## amorphous InGaZnO4, O atom (bonded to 2 In, 1 Ga and 1 Zn at 1.85 to 2.30 Å), defect-free, quenched sample 3
LAK on r²SCAN geometries results
remark: such values missed their lab check; a learned potential made the glass
nuclear quadrupole coupling constant C_Q of ¹⁷O: -2.01 MHz